r2SCAN predicts that FrLuSe2 (space group P63/mmc, #194) has a heat of formation of -1.9 eV atom⁻¹. r2SCAN predicts that MgLaAg2Cu2 (space group P-3m1) (on the lattice of MgLaAg2Zn2) has a minimum optical phonon frequency ω_min at the Γ point (imaginary modes negative) of 58.45 cm-1. PBEsol+DMFT predicts that TiPtGe (space group Pnma, #62) (on the lattice of TiNiGe) has a calculated bandgap of 0.0 eV. MACE-MPA-0 (machine-learned potential) predicts that Ba3Pd3Zn3AlSi2 (space group Cm, #8) has an incompressibility of 43 GPa. PBEsol gives ZrTiZn2Si4 (space group P4mm, #99) (on the lattice of ZrTiCu2Si4) a density of electronic states g(E) within roughly 0.2 eV on either side of the Fermi level of 0.319 states/eV per atom. r2SCAN gives Rb2ZrCl2Br4 (space group C2/m) a calculated Eg^dir of 3.275 eV. r2SCAN predicts that FeNiCu2 (space group I-4m2, #119) has a net magnetization of 1.0 μ_B/atom. PET-OMAD-S (machine-learned potential) gives LaLu5WO12 (space group P1, #1) a minimum optical phonon frequency ω_min at the Γ point (imaginary modes negative) of 61.44 cm-1. PBEsol gives Lu4O4H3F (space group Pm, #6) (remark: doubtful) an effective mass of electrons of 1.48 m_0. Measurements on unstrained NbN (WC type, P-6m2) find a = 2.95 Å (Nb-rich limit of homogeneity range). Measurements on unstrained NbN (cubic, Fm-3m) find a density of 8.47 g/cm³ (298 K). r2SCAN predicts that WC-type NbN (space group P-6m2, #187) (-1% uniaxial strain along [11-20]) has a lattice parameter a of 2.953 Å, a unit cell dimension c of 2.880 Å, a calculated density of 8.220 g/cc, a mean nearest-neighbour distance of 2.224 Å, a shortest Nb nearest-neighbour distance of 2.224 Å and a maximum distance from Nb to its first-shell neighbors of 2.234 Å. OFR2 predicts that CaTi2O4-type MgAl2O4 (+2.25% uniaxial strain along [100], other dimensions held) has a strain energy of 6.031 meV per atom and a σ_uniaxial (tensile > 0) of 10.28 GPa. r2SCAN gives ScMo5 (space group C2/m, #12) (at 6 GPa) a minimum optical phonon frequency ω_min at the Γ point (imaginary modes negative) of 151.7 cm-1. r2SCAN predicts that InB3Sb2As2 (space group Amm2) (-1.5% biaxial strain in the (001) plane) has a lattice parameter a of 3.598 Å, a b-axis lattice constant of 7.644 Å, a unit cell dimension c of 11.12 Å, a calculated density of 5.869 g/cc, a mean nearest-neighbour distance of 2.229 Å and a shortest In nearest-neighbour distance of 2.488 Å. r2SCAN predicts that Ta3Mg (space group P4/mmm, #123) (remark: without LO-TO splitting) has a maximum zone-center phonon frequency (no LO-TO splitting) of 284 cm-1. PET-OMAD-S+D3(BJ) (machine-learned potential) gives Na2AgSb (space group Cmcm) a heat of formation of -0.3 eV atom⁻¹. PET-OMAD-S (machine-learned potential) predicts that ZrSn3O8 (space group Immm, #71) has a volume of 12 Å³ per atom. HSE06 gives kesterite Cu2ZnGeS4 (space group I-4) (+3% biaxial strain in the (110) plane) a minimum optical phonon frequency ω_min at the Γ point (imaginary modes negative) of 67.78 cm-1. HSE06 predicts that Cs5AuBr4 (space group I4/mmm, #139) has a calculated bandgap of 3.3 eV. PBEsol gives SrPb5S6 (space group C2/m, #12) (remark: doubtful) an average high-frequency dielectric constant of 13.32 and a zero-frequency electronic refractive index (directional average) of 3.650. PET-OMat-S (machine-learned potential) predicts that HfPdCu (space group P4/nmm) has a minimum optical phonon frequency ω_min at the Γ point (imaginary modes negative) of 68.80 cm-1. r2SCAN+SOC gives Mo5W (space group Cmmm, #65) a volume of 16 Å³ per atom. MACE-MPA-0 (machine-learned potential) gives MgZrMn4 (space group F-43m, #216) a minimum optical phonon frequency ω_min at the Γ point (imaginary modes negative) of 100.2 cm-1. HSE06 gives Pt2IrCu3 (space group P4/mmm, #123) a calculated bandgap of 0.0 eV. As measured, unstrained CdSe (sphalerite, F-43m) has a band gap of 1.7 eV (300 K, direct). DD-r2SCANH predicts that zincblende CdSe (-2.4% uniaxial strain along [111]) has a calculated Eg^dir of 1.468 eV.